clean TiN(100), one impact of a neutral 15 eV Ar atom, incident along the normal, aimed at a point 0.1 Å from the highest Ti atom, on a line that passes 0.10 Å from Ti 0.2 Å below the top and 0.10 Å from N 2.2 Å below the top, slab at 0 K, depths below the host's highest atom, negative above it | r²SCAN molecular dynamics (remark: one trajectory, not a mean) | gain in potential energy (at 1.3 fs) -0.02 eV | gain in potential energy (at 8.9 fs) -0.05 eV | gain in potential energy (at 16.6 fs) -0.03 eV | gain in potential energy (at 24.2 fs) 0.63 eV | gain in potential energy (at 32.7 fs) 7.18 eV | gain in potential energy (at 36.7 fs) 9.86 eV